formula & system & functional & remark & minimum energy thermochemically required for the reaction at 0 K [eV] \\
\hline
the gas-phase dissociative ionization e⁻ + RuCl(OH) → RuCl + OH⁺ + 2 e⁻ & - & CCSD(T)//ωB97X-D3(BJ) & not checked against measurements & 16.85 \\
gas-phase ion-pair formation e⁻ + AlH(NHMe) → AlH⁻ + NHMe⁺ (rearranged) + e⁻ & - & r2SCAN-D4//ωB97X-D3(BJ) & not checked against measurements & 8.67 \\
gas-phase ion-pair formation e⁻ + Co(EtCp) → Co⁺ + EtCp⁻ + e⁻ & - & CCSD(T)//ωB97X-D3(BJ) & not checked against measurements & 9.04 \\
dissociative attachment process e + TaCl(OH) → Cl + Ta(OH)⁻ in the gas phase & - & ωB97M-V//ωB97X-D3(BJ) & not checked against measurements; a ground state's spin is unsure & 4.58 \\
e + ZrCl4(THF) → ZrCl4⁻ + THF (dissociative attachment, gas phase) & thf: tetrahydrofuran & ωB97M-V//ωB97X-D3(BJ) & not checked against measurements & -0.71 \\
gas-phase ion-pair formation e⁻ + Si(allyl)H3 → SiH3⁻ + allyl⁺ + e⁻ & - & ωB97M-V//ωB97X-D3(BJ) & not checked against measurements & 9.66 \\
gas-phase DEA pathway of Zr(GeH3)Cl3 with ZrCl3⁻ as the ionic fragment and GeH3 as the neutral fragment & - & r2SCAN-D4//ωB97X-D3(BJ) & not checked against measurements; a ground state's spin is unsure & 0.99 \\
gas-phase dissociative ionization e⁻ + Rh(OMe)2 → Rh(OMe) + OCH3⁺ (rearranged) + 2 e⁻ & - & B2GP-PLYP-D3(BJ)//ωB97X-D3(BJ) & not checked against measurements & 10.24 \\
the gas-phase dissociative ionization e⁻ + FeBr(CO)3 → Fe(CO)3 + Br⁺ + 2 e⁻ & - & ωB97M-V//ωB97X-D3(BJ) & not checked against measurements; a ground state's spin is unsure & 14.78 \\
dissociative (e,2e) ionization of gas-phase Zr(NH2)4 to NH2⁺ and neutral Zr(NH2)3 & - & B2GP-PLYP-D3(BJ)//ωB97X-D3(BJ) & not checked against measurements & 15.34 \\
the gas-phase dissociative electron attachment e⁻ + SiO(OH) → SiO⁻ + OH & - & PBE0-D3(BJ)//ωB97X-D3(BJ) & not checked against measurements & 2.45 \\
the gas-phase ion-pair formation e⁻ + Mo(O2CH)2 → Mo(O2CH)⁺ + O2CH⁻ + e⁻ & - & ωB97M-V//ωB97X-D3(BJ) & not checked against measurements & 8.71 \\